{"compound": "monoclinic manganous sulfate", "space_group": "C2/c", "method": "PBEsol", "remark": "not the ground state", "mean Mn-site bond distance (CN = 4) [Å]": 2.082}